First-principles data

When CuInPI (I212121, No. 24) is calculated with DFT-r2SCAN, the computed largest spacing between adjacent energy levels near the Fermi level is 0.570 eV and the computed ε(lowest unoccupied) − ε(highest occupied) is 0.570 eV.
When a (100) slab of In2Ga2AlAs5 (Imm2, No. 44) (6.2 Å film) is calculated with DFT-PBEsol, the IP is 4.92 eV.